{"formula": "carbon", "sg": "#227", "case": "under an applied pressure of 8 GPa", "xc": "GGA-PBE", "K0 [GPa]": 464, "experimental value": "C (diamond, Fd-3m) at ambient pressure: bulk modulus 443 GPa"}
{"formula": "ScInN2", "sg": "R-3m", "case": "-1.6% biaxial strain in the (0001) plane", "xc": "GGA-PBEsol", "volume per atom [Å³ per atom]": 11.6}
{"formula": "Cs2Sr8Si3S5", "sg": "#42", "xc": "MACE-MPA-0 (machine-learned potential)", "lowest optical-branch frequency at the BZ center (negative for an imaginary mode) [1/cm]": -25.80}
{"formula": "SiGe", "sg": "#194", "xc": "GFN1-xTB (tight binding)", "electronic DOS in a window of about ±0.2 eV centered on the Fermi energy [states/eV per atom]": 0.469, "mean Fermi speed [10⁵ m/s]": 6.433, "ΔE (vs. I-4m2 phase) [meV/atom]": -56.18}
{"formula": "K2Fe3ZrF12", "sg": "R-3m", "xc": "PBE+U", "volume per atom [Å³ per atom]": 17.8}
{"formula": "Zr2Al3C4", "sg": "#194", "case": "applied [0001]–[11-20] shear of +4.5%", "xc": "r2SCAN meta-GGA", "electronic DOS in a window of about ±0.4 eV centered on the Fermi energy [states/eV per atom]": 0.106, "elastic strain energy [meV/atom]": 13.31, "shearing stress (τ) [GPa]": 7.927}
{"formula": "Li6NSb", "sg": "#187", "xc": "WC", "calculated band gap [eV]": 0.00}
{"formula": "TiNbCN", "sg": "P3m1", "xc": "PET-MAD-S 1.6 (machine-learned potential)", "lowest optical-branch frequency at the BZ center (negative for an imaginary mode) [1/cm]": 73.08}